Calculated properties

- PbFCl-type BiOBr, point defect H_i^{×}, 24-atom host supercell, chemical potentials taken from the elemental phases: DFT (LDA) (remark: doubtful: it includes the strain energy of another functional's geometry) defect formation enthalpy ΔH_f 1.27 eV